{"compound": "P-site vacancy with H added, near the interface of Al2O3 on InP(001) terminated by In", "system": "2.0 Å deep in InP, from interface 1 at its cation-terminated top (001) face bordering Al2O3", "method": "TASK", "remark": "one site in one model; one charge is only metastable; includes a wider rearrangement of the stack; the same calculation in HSE06 missed its lab check", "+1/0 trap level above the InP valence band edge [eV]": -0.04}